Computed values

rev-vdW-DF2 predicts that SiH2I adsorbed on Si-terminated RhSi(011) (MnP type, axes b < a < c) carrying 12.6 preadsorbed Si per nm² (1.58 nm² cell) (remark: the search may have missed a lower arrangement of the layer) has a shortest Si(adsorbate)–Si(surface) bond length of 2.35 Å, a longest Si–H bond in the adsorbed species of 1.50 Å and a length of the Si–I bond in the adsorbed state of 2.48 Å. r2SCAN+rVV10 gives polar orthorhombic (Pca21) ZrO2 with Ce on 6.25% of the cation sites ((001) film at +3% biaxial strain, one quasi-random Zr30Ce2O64 cell, uniform polarization reversal with the polar and spacer layers swapping roles) (remark: not checked against measurements) an energy of the switched state relative to the initial state, with the dopant sites unchanged of 0.0 meV per formula unit and a spontaneous polarization Ps (half the switched charge along c) of 37.7 μC/cm2.